DFT results

MnInO(AsO4) in P21/c was studied in r2SCAN+U+rVV10, where its magnetic moment per atom equals 0.00 Bohr magnetons per atom.
Ba3NF3 in P21/m was studied in DFT (r2SCAN), where its magnetic moment per atom equals 0.00 Bohr magnetons per atom.
Within DFT (r2SCAN), Sc3GaN4 in P2/m is found to have a magnetic moment per atom of 0.00 Bohr magnetons per atom.
Na4CaSI4 in I4/mmm was studied in DFT (r2SCAN), where its magnetic moment per atom equals 0.00 Bohr magnetons per atom.